180° domain wall on the (10$\bar{1}$0) plane in wurtzite Al$_{0.500}$Zn$_{0.250}$Ti$_{0.250}$N, IDB*-type inversion domain wall (zigzag), one random occupation of a 216-site cell by r²SCAN+rVV10 => mean Al bond length in the bulk-like region of a domain 1.896 Å, mean Zn bond length in the bulk-like region of a domain 2.032 Å, mean Ti bond length in the bulk-like region of a domain 1.929 Å, mean bond length d$_{av}$ of Al in the domain-wall layer 1.893 Å, mean bond length d$_{av}$ of Zn in the domain-wall layer 2.027 Å, mean bond length d$_{av}$ of Ti in the domain-wall layer 1.935 Å
180° domain wall on the (11$\bar{2}$0) plane in wurtzite Al$_{0.917}$Sc$_{0.083}$N, (11-20) armchair IDB, one 240-site random-alloy cell by r²SCAN+rVV10 => mean Al bond length in the bulk-like region of a domain 1.895 Å, mean Sc bond length in the bulk-like region of a domain 2.053 Å, mean bond length d$_{av}$ of Al in the domain-wall layer 1.889 Å, mean bond length d$_{av}$ of Sc in the domain-wall layer 2.051 Å
the 180° domain wall on (31-40) in wurtzite AlN, an IDB* with a kink every 3½ cells, whose step moves those kinks, at +4% biaxial strain across the polar axis by r²SCAN+rVV10 => mean Al bond length in the bulk-like region of a domain 1.927 Å, mean bond length d$_{av}$ of Al in the domain-wall layer 1.925 Å, mean Al bond length at the transition state for domain-wall motion 1.930 Å
α-PbO$_{2}$-type polymorph of TiO$_{2}$ with 2 substitutional Al (Ti site) and 1 O vacancy per 8 TiO$_{2}$ units, lowest in energy of the arrangements tried, cell shape and volume relaxed, space group P1 by r²SCAN+rVV10 (remark: not checked against measurements; a lower form of the α-PbO2-type cell exists; the α-PbO2-type cell's phonons weren't tested) => mean bond distance around Al 1.839 Å, effective coordination number of Al 4.9, mean bond distance around Ti 1.927 Å, effective coordination number of Ti 5.3
the 180° domain wall on (10-10) in wurtzite Al0.926Ca0.037Hf0.037N, the zigzag inversion boundary IDB*, one random arrangement of 216 sites by r²SCAN+rVV10 => mean Al bond length in the bulk-like region of a domain 1.898 Å, mean Ca bond length in the bulk-like region of a domain 2.217 Å, mean Hf bond length in the bulk-like region of a domain 2.032 Å, mean bond length d$_{av}$ of Al in the domain-wall layer 1.892 Å, mean bond length d$_{av}$ of Ca in the domain-wall layer 2.237 Å, mean bond length d$_{av}$ of Hf in the domain-wall layer 2.030 Å
oxygen-deficient Al-doped rutile TiO$_{2}$ (2 Ti-site Al and 1 O vacancy in 16 f.u.), lowest arrangement found, (110) film at -2% biaxial strain, space group Fmm2 by r²SCAN+rVV10 (remark: not checked against measurements; the rutile cell can't hold a distortion that may lower it; for one orientation of the dopants) => mean bond distance around Al 1.878 Å, shortest Al–X bond (X = any bonded atom) 1.847 Å, effective coordination number of Al 5.9, maximum atomic displacement of Al relative to its ideal position 0.06 Å, mean bond distance around Ti 1.913 Å, shortest Ti–X bond (X = any bonded atom) 1.737 Å
rutile TiO2 with 2 Al for Ti and 1 O vacancy in 8 formula units, lowest arrangement found, (101) film clamped to the lattice of SnO2, space group P1 by r²SCAN+rVV10 (remark: not checked against measurements) => mean bond distance around Al 1.899 Å, shortest Al–X bond (X = any bonded atom) 1.775 Å, effective coordination number of Al 5.2, maximum atomic displacement of Al relative to its ideal position 0.29 Å, mean bond distance around Ti 1.928 Å, shortest Ti–X bond (X = any bonded atom) 1.742 Å
180° domain wall on the (10$\bar{1}$0) plane in wurtzite Al$_{0.667}$Mg$_{0.222}$Ta$_{0.111}$N, IDB*-type inversion domain wall (zigzag), one random occupation of a 216-site cell by r²SCAN+rVV10 => mean Al bond length in the bulk-like region of a domain 1.904 Å, mean Mg bond length in the bulk-like region of a domain 2.059 Å, mean Ta bond length in the bulk-like region of a domain 1.964 Å, mean bond length d$_{av}$ of Al in the domain-wall layer 1.900 Å, mean bond length d$_{av}$ of Mg in the domain-wall layer 2.063 Å, mean bond length d$_{av}$ of Ta in the domain-wall layer 1.947 Å
superlattice of alternating (001) layers of perovskite SrTiO$_{3}$ and LaAlO$_{3}$, alternating 3 and 1 cation layers, stress-free, space group P4bm by r²SCAN+rVV10 (remark: not checked against measurements) => mean bond distance around Al 1.919 Å, shortest Al–X bond (X = any bonded atom) 1.883 Å, effective coordination number of Al 6, maximum atomic displacement of Al relative to its ideal position 0.00 Å, maximum atomic displacement of O relative to its ideal position 0.35 Å
180° domain wall on the (10$\bar{1}$0) plane in wurtzite Al$_{0.926}$Sc$_{0.037}$Y$_{0.037}$N, IDB*-type inversion domain wall (zigzag), one random occupation of a 216-site cell by r²SCAN+rVV10 => mean Al bond length in the bulk-like region of a domain 1.897 Å, mean Sc bond length in the bulk-like region of a domain 2.057 Å, mean Y bond length in the bulk-like region of a domain 2.175 Å, mean bond length d$_{av}$ of Al in the domain-wall layer 1.892 Å, mean bond length d$_{av}$ of Sc in the domain-wall layer 2.070 Å, mean bond length d$_{av}$ of Y in the domain-wall layer 2.176 Å